First-principles data

Rb4GaBr5 (I4)
functional: r2SCAN+rVV10
volume: 38 Å^3/atom

huntite-type YAl3(BO3)4
functional: r2SCAN meta-GGA
B/G ratio: 2.24
v_l: 9.35 km s⁻¹
shear-wave speed c_s: 4.95 km s⁻¹
Debye-averaged speed of sound: 5.53 km s⁻¹
T_D: 792 K
κ_L,min: 2.5 W/(m·K)
expt.: Debye temperature = 820 K (calorimetric, approximate, from specific heat at 1.5-25 K)

Tl2PbCr2O8 (R-3m)
functional: r2SCAN meta-GGA
convex hull distance ΔE_hull: 0.0 meV per atom
cohesion energy: 4.47 eV atom⁻¹
ρ: 6.80 g cm⁻³
formation enthalpy with spin-orbit coupling: -1.593 eV atom⁻¹

PbAcO2F (P21/m)
functional: r2SCAN shifted to the HSE06 gap
lowest photon energy with direct absorption coefficient α_dir ≥ 1 μm⁻¹: 3.85 eV
calculated absorption edge offset above E_g: 0.23 eV
lowest photon energy with direct absorption coefficient α_dir ≥ 10 μm⁻¹: 4.61 eV
direct contribution to the absorption coefficient at 589 nm: 0.00 per μm
theoretical maximum power conversion efficiency of a 0.5 μm thick solar cell from direct absorption: 0.2 %